DFT-PBEsol run on SnGeSi4O12 in C222, #21 (remark: doubtful: the cell and its end members may not have kept one structure) finished: alloy formation enthalpy from the C222 parent compounds GeSi2O6 and SnSi2O6 = 4.095 meV/atom